Calculations on the reaction C2H2(g) → C2H2* (addition to dangling bonds; one C atom bonds to each site) at neighbouring atoms of two dimers in one row (bare Si and bare Si) on clean Si(001)-2×1 (2.36 nm² cell) with r2SCAN+rVV10 (remark: other bonds change too; the saddle may be that of another motion) yield a distance between C and Si at the transition state, the shorter of two bonds the reaction forms of 2.04 Å, a TS bond distance C-Si, longer of the two bonds formed in the reaction of 3.43 Å and a lower bound on the imaginary frequency of the transition state of 91 1/cm.